- V_O–N complex near the a-Al2O3/bixbyite In2O3(001) interface, 7.3 Å from interface 1, on the bixbyite In2O3 side: hybrid DFT (HSE06) (remark: one site in one model) total spin moment in charge state +1 0.00 μ_B, shortest bond length of the N atom, to O, charge state +1 1.55 Å, intrinsic atomic orbital (IAO) partial charge of N in charge state +1 -0.58 e